Q: What does PBEsol give for CSiO4 [#65]?
A: The lowest Γ-point phonon frequency excluding acoustic modes (imaginary reported as negative) is -648.6 cm-1, the one-third of the trace of the high-frequency dielectric tensor is 5.226 and the isotropically averaged refractive index n(λ → ∞) is 2.286.

Q: What does MACE-MPA-0 (machine-learned potential) give for vacancy-ordered double perovskite Rb2SnCl6 [Fm-3m] (+1.5% uniaxial strain along [110])?
A: The ΔE vs. the undeformed cell is 0.247 meV atom⁻¹ and the axial stress under uniaxial loading (tensile positive) is 0.165 GPa.

Q: What does PBE+D3(BJ) give for WMo2S4Se2 [#8] (-1.5% [010] uniaxial strain)?
A: The computed band gap Eg is 0.8 eV.

Q: What does PBE give for Ho9V4Ge [#194]?
A: The lattice constant a is 9.115 angstrom and the lattice parameter c is 9.773 angstrom.

Q: What does LDA give for As2Sb2S3Te3 [Cm] (remark: doubtful: the gap is so narrow that the bands may be crossed or inverted)?
A: The computed band gap Eg is 0.1 eV.

Task: estimate the SCAN result for MnFe2Co2Ni7 [#47].
Answer: density of states within about 0.4 eV of the Fermi energy 0.534 states/eV per atom, spin polarization near the Fermi level -41.83 % and maximum atom-resolved spin moment 3.548 Bohr magnetons

Q: What does PBE give for ordered In0.5Ga0.5Te [#140] (biaxial ε∥ = +2.4%, (001) plane)?
A: The lowest Γ-point phonon frequency excluding acoustic modes (imaginary reported as negative) is -29.99 cm-1.

Task: estimate the SCAN result for In5AlN6 [#157].
Answer: average electron effective mass 0.08 m0